First-principles data

According to rev-vdW-DF2, Ta(CH3)2 adsorbed on Al-terminated Al3Ta(110) has a nearest-neighbour distance from adsorbate Ta to surface Ta of 2.73 Å, a shortest Ta-Al distance (adsorbate Ta, surface Al) of 2.85 Å, a Ta–C bond distance in the adsorbate of 2.17 Å and a maximum C–H bond distance in the adsorbate of 1.11 Å.

According to rev-vdW-DF2, Ta(HI)NI3 adsorbed on N-terminated ε-TaN(10-11) (remark: some starts fell apart, so it may be short-lived) has a nearest-neighbour distance from adsorbate Ta to surface Ta of 3.01 Å, a shortest I-Ta distance (adsorbate I, surface Ta) of 2.77 Å, a shortest N-Ta distance (adsorbate N, surface Ta) of 2.07 Å, a maximum Ta–I bond distance in the adsorbate of 3.26 Å, an I–H bond distance in the adsorbate of 1.65 Å and a Ta–N bond distance in the adsorbate of 1.84 Å.